| Formula | Symmetry | Method | Remark | Valence band maximum below the vacuum level [eV] |
|---|---|---|---|---|
| samarium orthotantalate (010) surface | C2/c | r2SCAN meta-GGA | 4f levels left out | 7.6 |